DFT results

PBEsol at r²SCAN's lattice predicts that B on Si's site next to interstitial C in 4H-SiC (P63mc) (4H polytype, charge 0, Cs symmetry, local vibrational mode: the highest of 5, shared by the defect's B and C) has a harmonic wavenumber of 1351 cm-1.
GGA-PBEsol gives the band of the Si-H stretch of SiH bonded to three Si (2 modes per cell) at the reacting site after the step Si-H* + RuCp2 → Si-Ru(C5H5)* + CpH on H-saturated Si(100)-2×1 (two H per dimer, one on each Si) (1.2 nm² surface cell) (remark: the product may have lower forms) a harmonic wavenumber (intensity-weighted mean) of 2071 cm-1.
ωB97X-D3(BJ) predicts that gaseous Ge(O)H2 (name: dihydridooxogermanium) has a harmonic wavenumber (mode 1 of 6 in ascending order) of 593 cm-1, a harmonic wavenumber (mode 2 of 6 in ascending order) of 622 cm-1, a harmonic wavenumber (mode 3 of 6 in ascending order) of 899 cm-1, a harmonic wavenumber (mode 4 of 6 in ascending order) of 1016 cm-1, a harmonic wavenumber (mode 5 of 6 in ascending order) of 2167 cm-1 and a harmonic wavenumber (mode 6 of 6 in ascending order) of 2174 cm-1.
rev-vdW-DF2 predicts that the band of the symmetric N-H stretch of hydrogen-bonded NH2 bonded to Si (the lower in wavenumber of 2 such; 2 modes per cell) at the reacting site after the step N-MoF5* + N2H4 → N-MoF4(NHNH2)* + HF (earlier: MoF6 binds at N-H and loses F as HF; one surface proton had also moved) on β-Si3N4(0001) with surface densities of 6.0 nm⁻² for NH2 and 6.0 nm⁻² for NH (1.5 nm² surface cell) (remark: such values missed their lab check in r2SCAN+rVV10; the product may have lower forms) has a harmonic wavenumber (intensity-weighted mean) of 3356 cm-1.
HSE06 at r²SCAN's lattice predicts that a pair made of S at the O position and the H interstitial (S_{O}–H_{i}) in baddeleyite-type HfO2 (charge -1, at a 3-fold site of O, C1 symmetry, local vibrational mode: the 3rd highest of 3) has a harmonic wavenumber of 939 cm-1.
GGA-PBEsol gives the band of the Si-O stretch of OH bonded to Si (mixed with the bend of OH bonded to Si; motion of the slab's own bonds; one mode per cell) on trimethylsilylated amorphous SiO2 (2.1 OSiMe3 nm⁻², 2.1 OH nm⁻²) (1.5 nm² surface cell) (remark: such values missed their lab check in r2SCAN+rVV10; one small patch, and a learned potential made the glass) a harmonic wavenumber of 901 cm-1.
RPBE at r²SCAN's lattice predicts that a pair made of C at the Al position and F at the O position (CAl–FO) in sapphire (Al2O3) (charge +2, C1 symmetry, local vibrational mode: the 3rd highest of 3, mostly of atoms other than the defect's C and F) (remark: its lab check passed, but had no case like this) has a harmonic wavenumber of 1024 cm-1.
ωB97X-D3(BJ) gives gaseous SbCl2Br⁻ (doublet, anion of: bromodichloroantimony) a harmonic wavenumber (mode 1 of 6 in ascending order) of 36 cm-1, a harmonic wavenumber (mode 2 of 6 in ascending order) of 70 cm-1, a harmonic wavenumber (mode 3 of 6 in ascending order) of 124 cm-1, a harmonic wavenumber (mode 4 of 6 in ascending order) of 160 cm-1, a harmonic wavenumber (mode 5 of 6 in ascending order) of 234 cm-1 and a harmonic wavenumber (mode 6 of 6 in ascending order) of 353 cm-1.
HSE06 at r²SCAN's lattice gives a pair made of N at the O position and N at the O position (NO–NO) in Cu2O (Pn-3m) (charge -1, D2d symmetry, local vibrational mode: the 3rd highest of 3, shared by the defect's N and N, 2-fold degenerate) (remark: its lab check passed, but had no case like this) a harmonic wavenumber of 708 cm-1.
HSE06 at r²SCAN's lattice gives interstitial H in HfSiO4 (I41/amd) (charge +1, C1 symmetry, local vibrational mode: the 2nd highest of 4, a bend or wag of H across its bond to O) a harmonic wavenumber of 1262 cm-1.